Calculated properties

1. the aqueous cleavage of the Ti-O bond of Ti(OH)3-OTi(OH)3 (a cluster model of TiO2) by HF, 4 further explicit waters, etchant at 1 mol/L, a path on which the metal first binds the new group: PBE0-D3(BJ)/SMD//B3LYP-D4 (remark: this method missed its lab check; the change with temperature is unreliable; the metal has fewer neighbors than in many solids, so may react far more easily than its film; the metal may hold too few waters; ωB97M-V's barriers on metals are below measured ones; forms with a further bridge, which can be much lower, were left out) log10 of the Eyring rate per bond in s⁻¹ (80 °C, 1 mol/L of etchant) 6.5
2. Ta2C [P-3m1], Re_{i} diffusion: RPBE on r2SCAN geometries (remark: not checked against measurements) migration barrier (within the (001) plane) 2.72 eV, upper bound on the migration barrier (in all three dimensions) 3.50 eV, solution energy at the highest saddle (against bulk Re) 9.75 eV
3. HBr adsorbed on InP(100)-(2×2), ending in P dimers with one H each, coverage 0.72 per nm², reacted: split into Br (on In) and H (on P), 1 Br-H bond opened: ωB97M-V//r2SCAN+rVV10 (remark: not checked against measurements; other products may be lower) reactive adsorption energy from the gas (negative if exothermic) -1.25 eV
4. ZrSi2 [Cmcm], Os diffusing by the vacancy mechanism, on Zr's site, paired with a vacancy of Zr, axes c < a < b, rich limits set by the pure elements or spontaneous vacancies, ignoring other compounds: PBEsol on r2SCAN geometries (remark: the same calculation in r2SCAN missed its lab check; an upper bound; diffusion in real samples may be far faster) activation energy of diffusion with equilibrium vacancies (Zr-rich) 7.11 eV, activation energy of diffusion with equilibrium vacancies (Si-rich) 4.83 eV
5. amorphous Ga-Zn-O with Ga:Zn = 2:1, O atom (bonded to 2 Ga and 1 Zn; 3.84 Å from the defect) at an O vacancy with one H 4.1 Å away (charge -1; as H on metal; the missing O was bonded to 2 Ga and 1 Zn; the metals nearest to the vacant site are Zn at 1.3 Å, Ga at 1.4 Å, Ga at 2.5 Å, Ga at 3.3 Å and Ga at 3.7 Å): HSE06 on r2SCAN geometries (remark: such values missed their lab check; a learned potential made the glass; metals trap two of the electrons; includes a lasting rearrangement of the glass) quadrupole coupling C_Q of ¹⁷O 5.48 MHz
6. gas-phase dissociation YH(NEtMe)2⁺ (rearranged) → YH(NEtMe)⁺ (rearranged) + NEtMe: ωB97M-V//ωB97X-D3(BJ) (remark: not checked against measurements) dissociation energy at 0 K 2.07 eV
7. Al(CH3)2* + CuI* -> Al(CH3)2I* + Cu* on Al/Cu-terminated η2 CuAl (001) (lattice parameters b < c < a): harmonic transition-state theory on RPBE//rev-vdW-DF2 log10 of the forward rate constant in s⁻¹ (200 °C, per site at unit coverages) 4.8, log10 of the forward rate constant in s⁻¹ (300 °C, per site at unit coverages) 6.2, log10 of the forward rate constant in s⁻¹ (400 °C, per site at unit coverages) 7.2, log10 of the backward rate constant in s⁻¹ (300 °C, per site at unit coverages) 9.0
8. parallel AbC BcA-stacked bilayer ZnCl2 (CdI2-type), sites lettered from the bottom, anions in capitals: r2SCAN+rVV10 (remark: rough, as the fitted sliding curve is poor) interlayer shear mode of rigid layers 17.5 cm-1
9. amorphous In-Ga-Zn-O (In:Ga:Zn = 1:3:2), Ga atom (neighbours O at 1.83, 1.84, 1.88 and 1.89 Å; nearest metal Zn at 2.89 Å; 4.05 Å from the defect) at an O vacancy holding one H (charge 0; as H on metal; the missing O was bonded to 1 In and 2 Ga; nearest metals Ga at 1.7 Å, In at 2.2 Å, Ga at 2.8 Å, Ga at 2.8 Å and Ga at 3.3 Å): r2SCAN (remark: not checked against measurements; a learned potential made the glass; this method's Ga and In couplings were 30 to 70% too small in two measured radicals; the isotropic part lacks core polarization; this form is never the stable one in HSE06) isotropic ⁶⁹Ga hyperfine coupling 73.8 MHz, principal ⁶⁹Ga hyperfine value (smallest in size) 70.2 MHz, principal ⁶⁹Ga hyperfine value (middle in size) 70.6 MHz, principal ⁶⁹Ga hyperfine value (largest in size) 80.6 MHz
10. amorphous Ga-Zn-O with Ga:Zn = 1:1, Zn atom (bonded to 4 O; 2.79 Å from the defect) at interstitial H (charge -1; as a hydroxyl; nearest metals Ga at 2.5 Å, Zn at 2.6 Å, Zn at 2.8 Å, Zn at 2.8 Å and Ga at 3.1 Å): r2SCAN (remark: not checked against measurements; a learned potential made the glass; metals trap two of the electrons; includes a lasting rearrangement of the glass; without the cell's charged background, about 0.2 eV higher per unit of positive charge; with the core hole its sign may differ) initial-state Zn 1s binding-energy shift (relative to its element's mean in the defect-free film) 0.16 eV, initial-state Zn 1s binding-energy shift (relative to the same atom without the defect) -0.26 eV
11. the aqueous equilibrium [Ni(C6H5N3)(H2O)5]²⁺ + C6H5N3 ⇌ [Ni(C6H5N3)2(H2O)4]²⁺ + H2O, ligand, in any protonation state: benzotriazole: PBE0-D3(BJ)/SMD//B3LYP-D4 with no outer waters (remark: the same calculation in ωB97M-V/SMD missed its lab check; the method's mean absolute error on like measurements is 10.0 log units) log10 of the binding constant at 25 °C 1.9
12. the reaction N2O* → NO* + N* on Ru(0001) precovered with 1.9 (Cp) per nm², 1.59 nm² cell: RPBE//rev-vdW-DF2 activation barrier from the adsorbed reactant 0.12 eV, reverse activation barrier from the separately adsorbed products 2.15 eV, energy of the transition state relative to the gas-phase reactant -0.21 eV
13. Zr(OH)3-OZr(OH)3 + H2C2O4 Zr-O bond-cleavage step in water, on a cluster model of ZrO2, 3 further explicit waters, etchant at 1 mol/L, a path on which the metal first binds the new group: LC-ωPBE-D3(BJ)/SMD//B3LYP-D4 (remark: this method missed its lab check; includes the metal's uptake of water; the metal may hold too few waters; forms with a further bridge, which can be much lower, were left out) Gibbs energy of the reactant complex relative to the separated reactants (25 °C) -87.5 kJ/mol, Gibbs energy of the first intermediate relative to the separated reactants (with the bond whole and a new group other than water on the metal, 25 °C) -121.9 kJ/mol, Gibbs energy of the second transition state relative to the separated reactants (Zr-O forms, 25 °C) -115.2 kJ/mol, Gibbs energy of the second intermediate relative to the separated reactants (with the bond whole and a new group other than water on the metal, 25 °C) -154.5 kJ/mol, Gibbs energy of the third transition state relative to the separated reactants (Zr-O breaks, 25 °C) -105.7 kJ/mol, Gibbs energy of the product complex relative to the separated reactants (25 °C) -147.9 kJ/mol
14. amorphous In-Zn-O with In:Zn = 1:2, In atom (bonded to 4 O; to 5 O without the defect; 2.54 Å from the defect) at an O vacancy (charge +2; the missing O was bonded to 2 In and 2 Zn; nearest metals Zn at 2.2 Å, In at 2.5 Å, In at 2.6 Å, Zn at 2.7 Å and Zn at 3.1 Å): r2SCAN (remark: not checked against measurements; a learned potential made the glass; without the cell's charged background, about 0.2 eV higher per unit of positive charge; with the core hole its sign may differ) initial-state In 1s binding-energy shift (relative to its element's mean in the defect-free film) 0.03 eV, initial-state In 1s binding-energy shift (relative to the same atom without the defect) 0.41 eV
15. β-Si3N4(0001) with 6.0 OH and 6.0 NH per nm², C atom (in C12H33N4Zr; bonded to 3 H and C; C-C 1.53 Å; one of 3 alike) of reacted Zr(NEtMe)4 (turned into C12H33N4Zr (with H from the slab, on O)), coverage 0.67 per nm²: r2SCAN+rVV10 (remark: the surface is metastable, as it has a lower form; other products may be lower) bond length C-H 1.09 Å, height above the adsorbate-free surface's top heavy atom 6.4 Å
16. monoclinic ZrO2, W_{Zr}, charge -1, spin 3/2, about C1 symmetry, nucleus: W with 6 O at 2.03 to 2.23 Å, part of the defect and with the most spin: HSE06 (remark: transition-metal guests' couplings missed their lab check; much of the isotropic part may be the PAW potential's error; the PAW potential made test molecules' isotropic parts too large; the orbital term is left out, and may be large; the isotropic part lacks core polarization; in a test radical the isotropic part was over 25% off the all-electron value) principal ¹⁸³W hyperfine value (smallest in size) -162 MHz, principal ¹⁸³W hyperfine value (middle in size) -166 MHz, principal ¹⁸³W hyperfine value (largest in size) -169 MHz